Computed values

HSE06 gives Ge on the Si site complexed with vanadium on the Si site in 4H-carborundum (4H polytype, charge 0, spin 1/2, on the hexagonal site of Si and the quasi-cubic site of Si, about Cs symmetry, nucleus: Si with 4 C at 1.86 to 1.89 Å, 3.13 Å from the atom with the most spin, mean of 2 alike) a net spin on the atom (in its Voronoi cell) of 0.008 electrons, a net s spin on the atom (in its PAW sphere) of 0.003 electrons and a net p spin on the atom (in its PAW sphere) of 0.004 electrons.
r2SCAN on HSE06 geometries gives the La–W complex (LaHf–WHf) in baddeleyite-type hafnium(IV) oxide (charge -1, spin 1, about C1 symmetry, nucleus: Hf with 7 O at 2.04 to 2.24 Å, 3.49 Å from the atom with the most spin) a net spin on the atom (in its Voronoi cell) of 0.004 electrons.